Simulation summary

r2SCAN on r2SCAN+rVV10 geometries predicts that a Cl atom (in Cl3Hf; bonded to Hf; one of 2 alike) of reacted HfCl4 (split into Cl3Hf (on O and W) and Cl (on W)) on O-covered W(110) (0.50 ML, threefold sites, 2×1) (coverage = 0.88/nm2) (remark: other products may be lower) has a ground-state partial charge on Cl from Bader analysis of -0.62 e, a Bader charge of Cl with the core hole (hole charge included) of 0.04 e, a Bader electrons gained by the adsorbate upon core-hole creation (overestimates the charge transfer) of 0.50 and a full span of initial-state Cl 2p3/2 XPS shifts within the set of like atoms (highest − lowest) of 0.15 eV.